First-principles data

[r²SCAN on r²SCAN+rVV10 geometries] amorphous SiO2, reaction Si-O + NH3 → Si-NH2 + H-O of one molecule with one Si-O bond, at one 1.63 Å bond picked as typical, with the attacked Si bonded to 4 O, and the leaving O to 2 Si at an angle of 125° to the bond (remark: barely checked against measurements; a learned potential made the glass; probably about 0.2 eV too low, to judge by coupled cluster on molecules): TS energy (relative to the isolated molecule and bare glass) = 2.02 eV, E_a (from the molecule's lowest state next to the bond) = 2.09 eV
[r²SCAN with HSE06 band edges] HfZrO4 (Cmmm), interstitial P, with the pure elements as reservoirs (remark: a lower state may be missing; not checked against measurements): formation energy with the Fermi level at midgap = 1.39 eV, stable charge state q at midgap E_F = 3 e